crystal; symmetry; system; method; remark; result
one Mn atom on free-standing monolayer 1H-WS2 with two neighbouring S vacancies in the upper face; -; where it lands from below; r2SCAN+rVV10; -; "Bader charge of Mn 0.79 e; local magnetic moment on the Mn atom from Hirshfeld partitioning 5.32 Bohr magnetons; net spin moment 5 Bohr magnetons; minimum Mn–S separation 2.49 Å; minimum Mn–W separation 3.17 Å"
the gas-phase dissociative electron attachment e⁻ + POBr → PO⁻ + Br; -; -; B2GP-PLYP-D3(BJ)//ωB97X-D3(BJ); not checked against measurements; thermodynamic threshold energy at 0 K 1.95 eV
zinc-blende GeSi; -; C at the Si position (C_Si), ordered model, neutral, 1e20 defects/cm³; PBEsol (partly with r2SCAN force constants) + T-matrix and Boltzmann transport; "the same calculation in r2SCAN missed its lab check; the real, disordered material conducts heat much less well"; "κ_lat(200 K) 117 W/m·K; κ_lat(400 K) 58.6 W/m·K; κ_lat(600 K) 39.1 W/m·K"
single Cu interstitial in a-C:H with 36% H content; -; charge +1, Fermi level at mid-gap, mean over cells' lowest sites; HSE06 on r2SCAN geometries; "not checked against measurements; the glass is a bond-switching model; the glass settled further in some cells"; solution energy referenced to the isolated Cu atom -1.03 eV
Os; P6₃/mmc; free-standing (0001) slab, 0.65 nm thick,, 3 atomic layers; PBEsol on rescaled r2SCAN geometries; not checked against measurements; "energy per atom relative to the bulk crystal at 0 K 0.870 eV per atom; excess energy per unit nominal surface area at 0 K 3.24 J m⁻²"
He–Sc pair (neutral atoms, isolated); -; lowest electronic state found, spin-unrestricted; scalar-relativistic r2SCAN; -; "⟨S**2⟩ at r = 0.05 Å 8.75; ⟨S**2⟩ at r = 0.07 Å 8.75; ⟨S**2⟩ at r = 0.1 Å 8.75; ⟨S**2⟩ at r = 0.125 Å 8.75; ⟨S**2⟩ at r = 0.15 Å 3.75; ⟨S**2⟩ at r = 0.2 Å 3.75"
wurtzite ZnO with a proton bonded to O at its 180° (101̄0) domain wall; -; the zigzag inversion boundary IDB*, charge +1, one defect per 101 Å² of wall, wall moving held flat; r2SCAN on r2SCAN+rVV10 geometries; not checked against measurements; Eb of the pristine domain wall (same wall area) 1.477 eV
HfI4 adsorbed on bare Cu2O(111); -; coverage 0.81 per nm², intact; r2SCAN+rVV10; "partly dissociated, with a bond stretched by over 18%; the surface is metastable, as it has a lower form; at best metastable, as a reacted form is lower in r2SCAN+rVV10; a bond of the surface opens"; "net atoms-in-molecules (Bader) charge on the adsorbate 0.51 e; adsorption-induced vacuum level shift 0.50 eV"
first transition state in the aqueous cleavage of the Ge-Ge bond of Ge(GeH3)F2-GeH3 (a cluster model of germanium) by HF; -; "3 further explicit waters, etchant at 1 mol/L, direct path with no adduct; at this point: Ge-F forms, Ge-Ge breaks and 2 H transfers"; ωB97M-V/SMD//B3LYP-D4; the vibrations don't confirm a saddle; "WBI of the Ge–Ge bond to the leaving group 0.06; net atomic charge of the germanium centre from intrinsic atomic orbitals 1.45 e; IAO charge on the leaving Ge -0.35 e; forming-bond Ge–F Wiberg index 0.61"
a-Al₂O₃ with a surface OH coverage of 7.2 per nm²; -; "reaction [C6H13S]* + MoCl5 → Cl* + [C6H13S]MoCl4 at a full inhibitor layer of hexanethiol (bound by HexSH + OH* → C6H13S* + H2O; 4.5 per nm²), less one molecule per cell,, 1.11 nm² cell, gas at 10 Pa"; transition-state theory on r2SCAN+rVV10; "not checked against measurements; a higher saddle may lie on the way; from a constrained structure, not a true saddle; in the adsorbed product the ligand only bridges to the surface; one patch of a glass that a learned potential made; the products lie above the transition state; the separated products may be too high; the slab has a lower form; the top may be a constrained point on the way into the layer; with estimated vibrations"; "log10 of the net rate per site in s⁻¹ at 250 °C, for this reaction in the absence of competing ones 3.1; log10 of the net rate per site in s⁻¹ at 400 °C, for this reaction in the absence of competing ones 1.9; log10 of the net rate per site in s⁻¹ at 550 °C, for this reaction in the absence of competing ones 1.2"
Ge–Ru pair (neutral atoms, isolated); -; lowest electronic state found, positive if the Ru end is positive; scalar-relativistic r2SCAN; -; "dipole at 0.7 Å internuclear separation -1.90 D; dipole at 0.8 Å internuclear separation -2.12 D; dipole at 0.9 Å internuclear separation -2.31 D; dipole at 1 Å internuclear separation -2.06 D; dipole at 1.1 Å internuclear separation -0.87 D; dipole at 1.2 Å internuclear separation 0.43 D"
N3≡Si• dangling bond near the Si₃N₄/GaN polar-face interfaces; -; 5.1 Å into the amorphous Si3N4 from interface 2, the N face, (000-1), of GaN against Si3N4; hybrid DFT (HSE06); "one site in one model; shallow levels aren't counted"; "preferred charge state in the p-type limit (Fermi level at the GaN VBM) 1 e; most stable defect charge when the Fermi energy is at the bottom of the GaN conduction band -1 e"